{"formula": "ZnInGaO4", "sg": "R3m", "case": "interstitial K", "xc": "r2SCAN with HSE06 band edges + a hydrogenic model with r2SCAN's band mass", "remark": "a lower state may be missing; the host's gap may be too narrow", "(+1/0) charge transition level above the VBM [eV]": 3.00, "(+1/0) charge transition level below the CBM [eV]": 0.03}
{"formula": "gas-phase dissociative electron attachment e⁻ + AlH(SMe) → Al(SMe) + H⁻", "xc": "CCSD(T)//ωB97X-D3(BJ)", "remark": "not checked against measurements", "thermodynamic energy threshold E_thr at 0 K [eV]": 1.07}